DFT results

As3 Se4 in #12 by rVV10 -> volume 24.7 Å3/atom
Au1 Sr1 Zn3 (100) in #107, 6.4 Å film by PET-OMat-S (machine-learned potential) -> surface energy γ 0.67 J/m²
orthorhombic CZSiS, Sn incorporated on the Cu sublattice ($\mathrm{Sn_{Cu}}$), 1 in 8 by r2SCAN+rVV10 -> calculated widest gap in the density of states around E$_F$ 1.101 eV, calculated E$_{LUMO}$ − E$_{HOMO}$ 0.000 eV [measured: undoped Cu2ZnSiS4 (wurtz-stannite, Pmn21): band gap 2.97 eV (300 K, indirect)]
C4 Ta2 W1 Zr1 in #119, neutral vacant Zr site ($\mathrm{Va_{Zr}}$), 32-atom cell by vdW-DF-cx -> electronic DOS in a window of about ±0.4 eV centered on the Fermi energy 0.271 states/eV per atom
Cs1 Hg1 Rb1 Te1 in #216, As incorporated on the Te sublattice ($\mathrm{As_{Te}}$), 1 in 8 by PET-OMat-S (machine-learned potential) -> substitution energy 2.50 eV
In3GaPSb3 in R3m by r2SCAN -> volume 31.2 Å3/atom
ordered Cd$_{0.25}$Zn$_{0.75}$S$_{0.5}$Se$_{0.5}$ in #6, neutral Zn-on-Cd antisite defect ($\mathrm{Zn_{Cd}}$), 32-atom cell, from the pure elements by LDA (remark: doubtful: it includes the strain energy of another functional's geometry) -> E$_f$ 0.00 eV
Fe2 Ni3 Pt4 in #12 by EAM (force field) -> bulk elastic modulus 204 GPa
Al6 Ga2 Ru1 in #157, neutral N interstitial ($\mathrm{N_{i}}$), 27-atom cell, from the pure elements by r2SCAN -> E$_f$ -0.59 eV
WReS2Se2 in Cm, sheet, 1 layer by r2SCAN+D3(BJ) -> mean nearest-neighbor separation 2.426 angstrom, height difference Δz between the highest and lowest atoms 3.434 angstrom, a 3.198 angstrom, unit-cell parameter b 5.628 angstrom
melilite-type Be$_2$Y$_2$SiO$_7$ (100), 3.6 Å film by HISS -> calculated direct gap E$_g$,dir 6.036 eV
PuBi (plutonium bismuthide) in #225, (110) slab, 6.7 Å film by r2SCAN (remark: not the ground state; doubtful: the cell isn't fully relaxed) -> electronic DOS in a window of about ±0.2 eV centered on the Fermi energy 1.404 states/eV per atom, spin polarization near the Fermi level 84.55 %, max. atomic spin moment m$_s$ 5.234 Bohr magnetons